| Compound | Space group | Functional | E_f [eV/atom] | experimental value |
|---|---|---|---|---|
| BaPb3 | R-3m | PBE | -0.39 | formation enthalpy -0.455 eV/atom (298 K) |